Simulation summary

Calculations on W diffusion along the Σ7 (321)[-111] symmetric tilt grain boundary in fcc Rh with RPBE (remark: the same calculation in r2SCAN missed its lab check) yield an activation energy including any defect formation (along [-111]) of 1.91 eV, an activation energy including any defect formation (along [1-45]) of 1.91 eV, an activation energy in the easiest direction minus the bulk's of -1.99 eV and an activation energy in the easiest direction minus the bulk's, plus the segregation energy of -2.02 eV.
Calculations on S diffusion along the Σ17 (410)[001] symmetric tilt grain boundary in fcc Cu with DFT (PBEsol) (remark: the same calculation in r2SCAN missed its lab check) yield an activation energy including any defect formation (along [001]) of 0.64 eV and an activation energy including any defect formation (along [1-40]) of 1.43 eV.